DFT results

The etch step (*Ge)2(*GeH)Si(OH) + HF(g) + H2O(g) → (*Ge)2(*GeH)SiF + H2O(g) + H2O(g) (HF replacing OH, with H2O as the proton's relay) on (100) surface of Si0.5Ge0.5 whose dimers each carry OH on silicon and H on germanium, on alternate sides of the row (fourfold-coordinated Si, initially 1.66 Å from O and 2.39/2.39/2.46 Å from its Ge neighbors, 1.66 Å bond dissociates, 1.22 nm² simulation cell) was studied in rev-vdW-DF2//r2SCAN+rVV10 (remark: not checked against measurements; one random arrangement of the alloy), where its co-adsorption energy of both molecules before reaction (negative if bound) equals -1.22 eV, its reaction energy (from the separated reactants to the separated products) equals -0.36 eV, its reaction energy (from the separated reactants to the adsorbed products, before desorption) equals -1.12 eV and its desorption energy of both gaseous products equals 0.76 eV.

Within HSE06-D3(BJ)//r2SCAN+rVV10, the etch step (*O)Si(CH3)3 + HCl(g) + H2O(g) → (*O)SiCl(CH3)2 + CH4(g) + H2O(g) (HCl replacing CH3, with H2O as the proton's relay) on methyl-capped low-cristobalite SiO2(101) with 2.4 trimethylsiloxyl groups and 2.4 OH per nm² (in-plane supercell area: 1.63 nm2) (remark: not checked against measurements) is found to have a co-adsorption energy of both molecules before reaction (negative if bound) of -1.22 eV, a reaction energy (from the separated reactants to the separated products) of -1.24 eV, a reaction energy (from the separated reactants to the adsorbed products, before desorption) of -1.73 eV and a desorption energy of both gaseous products of 0.49 eV.

The etch step (*Ge)2(*SiH)SiF + HF(g) + H2O(g) → (*Ge)(*SiH)SiF2 + *GeH + H2O(g) (HF breaking the Si-Ge back bond, with H2O as the proton's relay; Ge in place of two of the site's Si neighbours) on (2×1)-reconstructed Si(100) carrying one H on every dimer atom (in-plane supercell area: 1.18 nm2) was studied in HSE06-D3(BJ)//r2SCAN+rVV10 (remark: not checked against measurements), where its co-adsorption energy of both molecules before reaction (negative if bound) equals -0.78 eV, its reaction energy (from the separated reactants to the separated products) equals -0.53 eV, its reaction energy (from the separated reactants to the adsorbed products, before desorption) equals -0.84 eV and its desorption energy of the gaseous product equals 0.31 eV.

Within rev-vdW-DF2//r2SCAN+rVV10, the etch step (*C)3Si(OH) + HF(g) + H2O(g) → (*C)3SiF + H2O(g) + H2O(g) (HF replacing OH, with H2O as the proton's relay) on 4H-SiC(0001), with one OH on each top Si atom (0.98 nm² cell) (remark: not checked against measurements; on the hexagonally stacked one of this polytype's two terraces) is found to have a co-adsorption energy of both molecules before reaction (negative if bound) of -0.96 eV, a reaction energy (from the separated reactants to the separated products) of -0.12 eV, a reaction energy (from the separated reactants to the adsorbed products, before desorption) of -1.13 eV and a desorption energy of both gaseous products of 1.02 eV.

Within RPBE//r2SCAN+rVV10, the etch step (*Ge)2(*GeCl)GeCl + H2O(g) + H2O(g) → (*Ge)2(*GeCl)Ge(OH) + HCl(g) + H2O(g) (H2O replacing Cl, with a second H2O as the proton's relay) on Ge(100)-(2×1), with one Cl on each dimer atom (1.28 nm² cell) (remark: not checked against measurements) is found to have a co-adsorption energy of both molecules before reaction (negative if bound) of 0.20 eV, a reaction energy (from the separated reactants to the separated products) of 0.44 eV, a reaction energy (from the separated reactants to the adsorbed products, before desorption) of 0.27 eV and a desorption energy of both gaseous products of 0.17 eV.

Within HSE06-D3(BJ)//r2SCAN+rVV10, the etch step (*N)3Si(NH2) + HF(g) + NH3(g) → (*N)3SiF + NH3(g) + NH3(g) (HF replacing NH2, with NH3 as the proton's relay) on β-Si3N4(10-10) with surface group densities of 4.5 nm⁻² for NH2 and 4.5 nm⁻² for NH (lateral cell size: 1.32 nm²) (remark: not checked against measurements) is found to have a co-adsorption energy of both molecules before reaction (negative if bound) of -1.38 eV, a reaction energy (from the separated reactants to the separated products) of -0.88 eV, a reaction energy (from the separated reactants to the separated products, at the best site found) of -1.01 eV, a reaction energy (from the separated reactants to the adsorbed products, before desorption) of -1.64 eV and a desorption energy of both gaseous products of 0.75 eV.

Within ωB97M-V//r2SCAN+rVV10, the etch step *Hf + *OH + HF(g) + H2O(g) → *Hf-F + H2O(g) + H2O(g) (HF turning OH into H2O, with H2O as the proton's relay) on hydroxylated monoclinic HfO2(-111), OH_t = 2.3 nm⁻² and OH_br = 2.3 nm⁻² (t = terminal, br = bridging) (in-plane supercell area: 1.31 nm2) (remark: not checked against measurements) is found to have a co-adsorption energy of both molecules before reaction (negative if bound) of -2.09 eV, a reaction energy (from the separated reactants to the separated products) of -0.21 eV, a reaction energy (from the separated reactants to the separated products, at the best site found) of -0.53 eV and a reaction energy (from the separated reactants to the adsorbed products, before desorption) of -2.70 eV.